Computed values

Calculations on MnNiO2 in P4/mmm with LDA (remark: not the ground state) yield a density of states within about 0.2 eV of the Fermi level of 0.735 states/eV per atom, a mean Fermi velocity of 3.639 10⁵ m/s, a spin polarisation near the Fermi level of 3.01 % and a largest spin moment on one atom of 4.056 μB.

With MS2, we obtain for Ti₂Ni₂SiGe in Pmn2₁ a density of states within about 0.4 eV of the Fermi level of 0.506 states/eV per atom.

With PET-OMat-S+D3(BJ) (machine-learned potential), we obtain for a neutral nitrogen vacancy (V(N)) (site 3 of 16) in Si₉Ge₃N₁₆ in P1 (28-atom cell, from the pure elements) a formation energy of 5.4 eV.

Calculations on MgZnSc₃AlO₈ in R3m with GGA-PBEsol yield a volume of 11 Å³/atom.

Calculations on a (101̄0)-oriented surface of AuCuSn₂ intermetallic in P3̄m1 (7.3 Å film) with RPBE (remark: doubtful) yield a density of states within about 0.2 eV of the Fermi level of 0.581 states/eV per atom.

Calculations on a neutral tin vacancy (V(Sn)) in SnSi₃Ge₄ in Amm2 (32-atom cell, from the pure elements) with BLYP (remark: doubtful: it includes the strain energy of another functional's geometry) yield a formation energy of 0.9 eV.

With r²SCAN, we obtain for WMoIrCoCu₄ in Amm2 a density of states within about 0.4 eV of the Fermi level of 0.852 states/eV per atom and an energy of mixing from WMoIrCo5 and WMoIrCu5 in the Amm2 structure of 41.89 meV/atom.

Calculations on Mg substituting for Ag in AgCuIn4 in I422 (12.5% Mg) with GGA-PBEsol (remark: doubtful) yield a density of states within about 0.4 eV of the Fermi level of 0.409 states/eV per atom.

With SevenNet-0 (machine-learned potential), we obtain for a neutral Nb-on-Hf antisite in HfNbC2 in P4/mmm (32-atom cell, from the pure elements) a formation energy of 1.0 eV.

With GGA-PBEsol, we obtain for a magnesium atom occupying a copper lattice site (Mg(Cu)) in chalcopyrite CuGaSe₂ (under -1.6% of biaxial strain in the (001) plane, 1 in 8) a calculated gap between filled and empty levels of 0.000 eV.

With r2SCAN+rVV10, we obtain for the (001) orthorhombic SrZrO₃ surface in Pnma (8.6 Å film) an electron affinity of 2.0 eV.

With GGA-PBE, we obtain for As substituting for S (next to 3 Ta) in MoTaS2Se2 in P3m1 (1 in 8) a density of states within about 0.4 eV of the Fermi level of 0.370 states/eV per atom.